Simulation summary

Task: estimate the HSE06+D3 result for monoclinic C4O2S4 (P2_1/c).
Answer: formation energy -0.15 eV per atom

Task: estimate the r2SCAN meta-GGA result for tetragonal Pr2MoO6 (I4_1/acd).
Answer: formation energy -3.10 eV per atom

Q: What does r2SCAN meta-GGA give for CaCu5-type YbCu5?
A: The formation energy is -0.17 eV per atom.

Q: What does DFT (PBE) give for orthorhombic MgTaS3 (Cmcm)?
A: The formation energy is -0.99 eV per atom.